{"formula": "tetragonal SrMgAg5", "sg": "I-4m2, no. 119", "case": "neutral point defect H_i, 28-atom cell, chemical potentials of the pure elements", "xc": "HSE", "remark": "doubtful: it includes the strain energy of another functional's geometry", "formation energy [eV]": 0.2}
{"formula": "trigonal Ti2CoNi2Si4", "sg": "P-3m1, no. 164", "case": "neutral point defect Si_Ni, 36-atom cell, chemical potentials of the pure elements", "xc": "HSE", "remark": "doubtful: it includes the strain energy of another functional's geometry", "formation energy [eV]": 1.6}
{"formula": "orthorhombic V13Pd3", "sg": "Amm2, no. 38", "case": "neutral point defect v_V (site 4 of 7), supercell of 32 atoms, under vanadium-rich conditions", "xc": "vdW-DF3-opt1", "remark": "doubtful: it includes the strain energy of another functional's geometry", "formation energy [eV]": 2.9}
{"formula": "trigonal Cd5HgS4Se2", "sg": "P3m1, no. 156", "case": "neutral point defect Se_i, 36-atom cell, chemical potentials of the pure elements", "xc": "HSE", "remark": "doubtful: it includes the strain energy of another functional's geometry", "formation energy [eV]": 1.5}